Computed values

With DD-PBE0 on HSE06 geometries, we obtain for the Zr-Hf pair (Zr_Al–Hf_Al) in aluminum nitride (AlN) (charge +1, spin 1/2, about C1 symmetry, nucleus: Al with 4 N at 1.88 to 1.90 Å, 5.43 Å from the atom with the most spin, mean of 2 alike) (remark: the isotropic part lacks core polarization) a ²⁷Al isotropic hyperfine coupling constant of 13.1 MHz and an axial part b of the aluminum-27 hyperfine interaction (A∥ = A_iso + 2b) of 0.73 MHz.
With PBEsol on HSE06 geometries, we obtain for Ga on Al's site next to Y on Al's site in α-Al2O3 in R-3c (charge +1, spin 1/2, about C1 symmetry, nucleus: Al with 6 O at 1.84 to 1.98 Å, 1.87 Å from the atom with the most spin) (remark: the isotropic part lacks core polarization) a ²⁷Al isotropic hyperfine coupling constant of -13.8 MHz and an axial part b of the aluminum-27 hyperfine interaction (A∥ = A_iso + 2b) of 0.53 MHz.